DFT results

gaseous IrO3, name: iridium trioxide | r²SCAN-D4//ωB97X-D3(BJ) (remark: not checked against measurements; the double hybrid and the other functionals disagree) | first vertical ionization energy: 10.63 eV | adiabatic ionisation energy: 10.51 eV | anion vertical detachment energy: 3.25 eV